First-principles data

In the lab, In2O3 (cubic, Ia-3) shows a band gap of 2.8 eV. According to HISS, rh-diindium trioxide has a calculated E_g (direct) of 3.782 eV.

According to BEEF-vdW, CoPt2Cu (No. 166) (remark: doubtful: it includes the strain energy of another functional's geometry) has a ΔE_f of -0.06 eV per atom.

According to HSE06, a Sc2Au3In(10-10) slab (No. 164) (12.3 Å film) has a workfunction of 3.98 eV.

According to HSE06, Rh substituting for Sc in Sc4C3 (I-43d) (1 in 16) has a calculated largest gap near E_F of 0.873 eV and a calculated gap between the highest occupied and lowest unoccupied levels of 0.873 eV.